Computed values

compound  functional  remark  work of separation [J/m²]
orthorhombic Pd2B(010) grown on orthorhombic PtO2(110)  r2SCAN+rVV10  this method failed a lab check: work of separation  2.62